DFT results

ReSTe (F4̄3m); GGA-PBEsol; formation energy: -0.43 eV atom⁻¹
Mg₄Te₃Se (P6₃mc); GGA-PBEsol; formation energy: -0.91 eV atom⁻¹